{"compound": "Ag8Cu", "space_group": "P-1, triclinic", "method": "PBEsol", "ΔE_f [eV atom⁻¹]": 0.04}
{"compound": "Ta3Nb4(110)", "space_group": "I4/mmm, tetragonal", "system": "9.3 Å film", "method": "r2SCAN", "surface energy per unit area [J/m^2]": 2.34}
{"compound": "Mo2CrPdN", "space_group": "P4/mmm, tetragonal", "method": "SCAN", "remark": "doubtful", "density of states within about 0.4 eV of the Fermi energy [states/eV per atom]": 0.731, "spin polarization P close to the Fermi level [%]": 1.07, "maximum local spin moment [μB]": 2.505}
{"compound": "CoPt7", "space_group": "Fm-3m", "method": "WC", "remark": "doubtful: it includes the strain energy of another functional's geometry", "ΔE_mix vs. Fm-3m Co and Fm-3m Pt [meV atom⁻¹]": -23.95}
{"compound": "Mg4Pb4Te3SSe4", "space_group": "P1, triclinic", "method": "SevenNet-l3i5 (machine-learned potential)", "aggregate shear-wave velocity V_S [km/s]": 1.718, "θ_D from elastic constants [K]": 190.1}
{"compound": "Au8AgZn5", "space_group": "I-4, tetragonal", "system": "Zn-site In (site 1 of 2), 1 in 10", "method": "r2SCAN", "remark": "doubtful", "energy of substitution [eV]": 0.21}
{"compound": "Pb2RuBiO6(001)", "space_group": "P21/c, monoclinic", "system": "12.5 Å film", "method": "r2SCAN+rVV10", "remark": "not the ground state", "VBM depth below vacuum [eV]": 4.57}
{"compound": "Y3Tl", "space_group": "R-3m, rhombohedral", "system": "Tl-site Hg, under +0.75% of biaxial strain in the (111) plane, 1 in 9", "method": "HSE06", "energy of substitution [eV]": 0.04}
{"compound": "chalcopyrite zinc germanium arsenide", "system": "Ge-site Bi, 1 in 8", "method": "HSE06", "calculated maximum gap around the Fermi energy [eV]": 0.209, "calculated gap between the highest occupied and lowest unoccupied levels [eV]": 0.000, "expt.": "undoped ZnGeAs2 (chalcopyrite, I-42d): band gap = 1.15 eV (300 K)"}
{"compound": "Ga7N2P5", "space_group": "I-4m2, tetragonal", "method": "r2SCAN", "lattice parameter a [Å]": 3.681, "unit-cell parameter c [Å]": 35.90}
{"compound": "NbCoP", "space_group": "P-62m", "method": "PBEsol", "ΔE_f [eV atom⁻¹]": -0.94}
{"compound": "cubic perovskite thallium manganese chloride", "space_group": "Pm-3m, cubic", "system": "neutral Cl-site vacancy, 30-atom cell", "method": "PBEsol+DMFT", "max. long-lived d moment (PM state) [μB]": 4.850, "largest instantaneous d-electron local moment [μB]": 4.865}
{"compound": "Li2PbGeS3Se", "space_group": "Cm, monoclinic", "method": "SevenNet-0 (machine-learned potential)", "softest optical mode frequency at q = 0 (negative if unstable) [cm-1]": 35.79}
{"compound": "Cu2HgSnSe4", "space_group": "Pmn21, orthorhombic", "method": "PBEsol", "lattice parameter a [Å]": 8.195, "length of lattice vector b [Å]": 7.017, "unit-cell parameter c [Å]": 6.710}
{"compound": "lithium zirconate(100)", "space_group": "Cmmm, orthorhombic", "system": "8.4 Å film", "method": "r2SCAN+rVV10", "remark": "doubtful: it includes the strain energy of another functional's geometry", "surface energy per unit area [J/m^2]": 1.08}
{"compound": "SrZn3", "space_group": "Pmmn, orthorhombic", "method": "OFR2", "density of states within about 0.2 eV of the Fermi energy [states/eV per atom]": 0.423}